Calculated properties

| Crystal | Space group | Theory | Energy width ΔE of the hyperbolic window [eV] | Mean imaginary part of the interband dielectric function from 800 to 2500 nm |
|---|---|---|---|---|
| MgIn3Sn2 | Cmmm | r²SCAN | 0.00 | 84 |
| Ti4CSb2P | P-3m1 | r²SCAN | 0.00 | 37 |
| MgPtIn5 | P4/mmm | r²SCAN | 0.00 | 72 |
| La4Pd3Al | Pmm2 | r²SCAN | 0.00 | 40 |
| BiPt2Se3 | P-3m1 | r²SCAN+rVV10 | 0.00 | 35 |
| Ba2Ni2In3 | C2/m | r²SCAN | 0.00 | 29 |
| Eu3Ag2 | P4/mbm | r²SCAN | 0.00 | 36 |
| Ni5Zn | Cmmm | r²SCAN | 0.00 | 50 |
| SrPtAu2In | Imm2 | r²SCAN | 0.00 | 29 |
| Ca2Ag2Sn | P4/mbm | r²SCAN | 0.00 | 35 |
| HoIrIn | P-62m | r²SCAN | 0.00 | 45 |
| SrYAg10 | Pmmm | r²SCAN | 0.00 | 31 |